Task: estimate the MS-PBEl result for Mo3 S8 V1 (#25).
Answer: DOS within ~0.4 eV of E_F 0.277 states/eV per atom

Q: What does r²SCAN give for C8 Si5 W3 (#156)?
A: The DOS within ~0.4 eV of E_F is 0.300 states/eV per atom.

Q: What does PBEsol give for Fe1 V15 (#65)?
A: The DOS within ~0.4 eV of E_F is 1.417 states/eV per atom.

Q: What does r2SCAN+SOC give for Ru3 Ta8 Zn1 (#123) (at 4 GPa)?
A: The DOS within ~0.4 eV of E_F is 0.700 states/eV per atom.

Q: What does r²SCAN give for Co6 Ta1 Ti5 (#65)?
A: The DOS within ~0.4 eV of E_F is 0.657 states/eV per atom, the spin polarization near the Fermi level is 68.67 % and the highest spin moment of any atom is 1.355 Bohr magnetons.

Task: estimate the r²SCAN result for Si2 Sn1 (#53) (+3% uniaxial strain along [010], other dimensions held).
Answer: DOS within ~0.4 eV of E_F 0.130 states/eV per atom, E_strain 8.284 meV per atom and σ_uniaxial (tensile > 0) 3.627 GPa

Task: estimate the WC result for Rh1 Ti4 Zn1 (#129) (at 16 GPa).
Answer: DOS within ~0.4 eV of E_F 0.692 states/eV per atom

Task: estimate the PBEsol result for Si3 Ti2 Zr3 (#63) (+0.5% biaxial strain in the (100) plane).
Answer: DOS within ~0.4 eV of E_F 0.881 states/eV per atom, E_strain 0.366 meV per atom and mean biaxial stress (tension positive) 0.704 GPa

Task: estimate the r²SCAN result for Cu1 La4 O7 (#12) (at 10 GPa).
Answer: DOS within ~0.4 eV of E_F 0.059 states/eV per atom

Q: What does r²SCAN give for Hf9 Pd11 (#87) (at 4 GPa)?
A: The DOS within ~0.4 eV of E_F is 0.632 states/eV per atom.

Task: estimate the BEEF-vdW result for Au5 Ni4 (#12) (spins ferromagnetic).
Answer: DOS within ~0.4 eV of E_F 1.312 states/eV per atom and highest spin moment of any atom 0.313 Bohr magnetons

Task: estimate the r2SCAN+rVV10 result for CsAgF3 (I4/mcm).
Answer: DOS within ~0.4 eV of E_F 0.251 states/eV per atom